{"compound": "RbKMgH4", "space_group": "I4mm", "system": "at 20 GPa", "method": "PBEsol+D4", "lowest optical phonon at the zone centre (negative if imaginary) [cm⁻¹]": 120.2, "mean electronic relative permittivity": 3.841, "long-wavelength refractive index (mean over directions)": 1.960, "birefringence (extraordinary less ordinary index)": -0.016}
{"compound": "MgCaO2", "space_group": "R-3m", "system": "-2.4% biaxial strain in the (0001) plane, other dimensions held", "method": "r²SCAN+D3(BJ)", "remark": "without LO-TO splitting", "highest zone-center phonon frequency [cm⁻¹]": 568}
{"compound": "ordered PbS0.4Se0.4Te0.2", "space_group": "R3m", "system": "-2% uniaxial strain along [0001]", "method": "AM05", "volume [Å³ per atom]": 28.2}
{"compound": "Tl4GeSb2Te", "space_group": "I-42m", "method": "r2SCAN meta-GGA", "formation energy [eV per atom]": 0.07}